{"formula": "C2HfN5NdSi4", "sg": "#9", "xc": "r2SCAN", "G-modulus [GPa]": 131, "Young's modulus (Y) [GPa]": 322}
{"formula": "Ba2InLiTe3", "sg": "#164", "xc": "r²SCAN+rVV10", "G-modulus [GPa]": 18, "Young's modulus (Y) [GPa]": 44}